DFT results

compound, symmetry, system, functional, vacuum work function [eV]
trigonal Ru2IrO6, "P-3m1, No. 164", "(10-10) surface plane, film thickness 11.9 Å", DFT (LDA), 5.88
trigonal TaMoAs2, "P-3m1, No. 164", "(10-10) surface plane, film thickness 8.6 Å", HISS+SOC, 4.78
monoclinic Ag4Cu3, "C2/m, No. 12", "(110) surface plane, film thickness 10.9 Å", HSEsol, 4.26
La5Cu4Zn, P4/mmm, "(101) surface, 7.1 Å film", DFT-PBEsol, 3.31